DFT results

compound & system & method & remark & calculated change in the band gap on doping (between the host-like band edges) [eV] \\
\hline
arsenic-doped silicon (Fd-3m) with a substitutional dopant concentration of 3.9×10²⁰ cm⁻³ (0.781 at.%) & periodic array of neutral dopants, at the undoped r2SCAN lattice, no spin-orbit coupling & TASK on r²SCAN geometries & the same calculation in HSE06 missed its lab check & -0.021 \\
As-site-doped InAs (F-43m) with 5.6×10²⁰ Si atoms per cm³ (3.12% of that sublattice) & periodic array of neutral dopants, at the undoped r2SCAN+rVV10 lattice, no spin-orbit coupling & HSE06 on r²SCAN geometries & this method missed its lab check & -0.013 \\
GaAs (F-43m) with Ge on 3.12% of the As sites (6.9×10²⁰ cm⁻³) & periodic array of neutral dopants, at the undoped r2SCAN lattice, no spin-orbit coupling & r2SCAN meta-GGA & the same calculation in HSE06 missed its lab check & -0.045 \\
R3m InGaZnO$_{4}$ with 25% of the In atoms replaced by Zr (3.1×10²¹ cm⁻³) & crystal with Ga and Zn in separate layers, periodic array of neutral dopants, at the undoped r2SCAN lattice, no spin-orbit coupling & TASK on r²SCAN geometries & the same calculation in HSE06 missed its lab check & 0.096 \\
B-doped Si (Fd-3m, 3.12 at.% substitutional B, 1.5×10²¹ cm⁻³) & periodic array of neutral dopants, at the undoped r2SCAN lattice, no spin-orbit coupling & HSE06 on r²SCAN geometries & this method missed its lab check & -0.052 \\
Ge-site-doped SiGe (F-43m) with 3.7×10²⁰ Tl atoms per cm³ (1.56% of that sublattice) & ordered alloy, periodic array of neutral dopants, at the undoped r2SCAN lattice, no spin-orbit coupling & r2SCAN meta-GGA & the same calculation in HSE06 missed its lab check & -0.106 \\
indium-doped silicon (Fd-3m) with a substitutional dopant concentration of 7.7×10²⁰ cm⁻³ (1.56 at.%) & periodic array of neutral dopants, at the undoped r2SCAN lattice, no spin-orbit coupling & TASK on r²SCAN geometries & the same calculation in HSE06 missed its lab check & -0.155 \\
hexagonal GaN (P63mc) in which Te substitutes for 2.08% of the N (dopant concentration 9.2×10²⁰ cm⁻³) & periodic array of neutral dopants, at the undoped r2SCAN lattice, no spin-orbit coupling & LAK on r²SCAN geometries & the same calculation in HSE06 missed its lab check & -0.129 \\